r²SCAN+rVV10 gives Ca3UAs4 (I4/mmm) a vdW-corrected r2SCAN phonon thermal conductivity κ_ph in the direction of poorest heat conduction at 300 K of 6.32 W/mK, a relative coherence contribution to the lattice thermal conductivity at 300 K (BTE, r2SCAN) of 2 %, a mean phonon Γ/ω (r2SCAN+vdW, 300 K) of 1.7 %, a lattice thermal conductivity anisotropy κ_max/κ_min at 300 K (dispersion-corrected r2SCAN) of 1.8, a phonon mean free path at 50% cumulative lattice thermal conductivity at 300 K (BTE, r2SCAN) of 44.7 nm and an isotropic average of the lattice thermal conductivity tensor at 300 K without isotopic disorder (phonon Boltzmann equation, r2SCAN meta-GGA) of 9.85 W/mK.
the Bethe-Salpeter equation (on r²SCAN's bands) predicts that Zn2(Se2O4)(SeO3) (Cm) (gap: G0W0) has a BSE binding energy of the lowest singlet exciton of 1.227 eV, an energy offset ΔE of the lowest optically bright exciton from the lowest singlet state of 250 meV, an energy spacing from the lowest singlet exciton (S_1) to the first nondark one of 121 meV and an E(S_1) − E(T_1) of 1676.7 meV.
r²SCAN predicts that In4S3 (Pnnm) has a net magnetic moment μ of 0.00 μB per atom.
the Bethe-Salpeter equation for an X-ray absorption spectrum (on r²SCAN's bands) gives K2(NO2)I (Cm) a Bethe–Salpeter O 1s photoabsorption cross section at the lowest-energy peak of 2.976 Mb.
r²SCAN+rVV10 predicts that Pd2Hg (I41/amd) has a density of 14.04 g cm⁻³, a cohesive energy of 3.42 eV/atom and a DOS at the Fermi level of 0.42 per eV per atom.
r²SCAN gives CsScSe2 (R-3m) an electronic contribution to the dielectric constant of 5.95.
HSE06 predicts that thenardite-type cadmium orthosilicate has a computed direct gap E_g^dir of 3.32 eV, a density of 5.97 g cm⁻³ and a ΔE vs. competing phases of 8 meV/atom.
r²SCAN gives RbNbWO6 (Cc) a net magnetic moment μ of 0.00 μB per atom.
r²SCAN gives antifluorite diiridium phosphide a r2SCAN electron-phonon resistivity at 300 K in the lowest-resistivity direction of 3.83 micro-ohm cm, a resistivity ratio of the least conductive to the most conductive direction at the r2SCAN level of 1, a phonon contribution to the resistivity at 77 K (Ziman formula, r2SCAN meta-GGA) of 0.62 micro-ohm cm, a temperature coefficient of the phonon-limited resistivity at 300 K in r2SCAN of 0.37 % per K, a r2SCAN Drude scattering time τ at 300 K of 20.3 fs and a r2SCAN plasma frequency of 7.94 eV.
DD-r²SCANH with spin-orbit coupling gives NaNbO2 (P63/mmc) a computed band gap of 2.43 eV.
r²SCAN+D4 gives PtUO4 (C2/m) a position of the strongest Raman peak above 50 cm⁻¹ of 789 cm^-1, a Raman efficiency of the most intense line above 50 cm⁻¹ of 29902.5 10⁻⁹ per cm and steradian, a Raman efficiency summed over all non-longitudinal modes above 50 cm⁻¹ of 46945.3 10⁻⁹ per cm and steradian, a contribution of the strongest Raman mode to the total peak area above 50 cm⁻¹ (without longitudinal optical modes) of 64 % and a frequency of the highest optical mode at q = 0 neglecting LO–TO splitting of 789 cm^-1.
r²SCAN+rVV10 gives Lu5Ir3 (P63/mcm) a density of 14.18 g cm⁻³, a ΔE vs. competing phases of 36 meV/atom, a cohesive energy of 6.59 eV/atom and a DOS at the Fermi level of 0.46 per eV per atom.
r²SCAN+rVV10 predicts that gallium(I) iodide (Cmcm) has a density of 5.20 g cm⁻³, a ΔE vs. competing phases of 69 meV/atom and a cohesive energy of 2.54 eV/atom.
PBEsol predicts that Hf3N2S (P-6m2) has a square-wire resistivity ρ (w = 8 nm, T = 300 K) of 29.2 micro-ohm cm.
r²SCAN+rVV10 with independent particles and HSE06's gap, where absorption reaches 1 per μm gives LiScSe2 (R-3m) (remark: by direct transitions alone, 1.03 eV above the indirect gap) an optical absorption edge taken at α = 1 μm⁻¹ of 3.00 eV.
PET-MAD, harmonic (on a structure that the potential relaxed and DFT didn't) gives BaHg2Tl2 (I4/mmm) (element: Ba) a MLIP-predicted lowest ω_opt(Γ) (< 0 if imaginary) of 21 cm^-1, a ML-potential frequency of the top Gamma-point phonon excluding the LO shift of 106 cm^-1, a lowest cell-doubling zone-boundary phonon frequency (MLIP, imaginary modes shown as negative) of 9 cm^-1, a largest imaginary phonon frequency from a machine-learning potential (given as negative, 0 if none) of 0 cm^-1, a phonon ω_max (MLIP) of 114 cm^-1 and an average phonon frequency from a machine-learning interatomic potential of 55 cm^-1.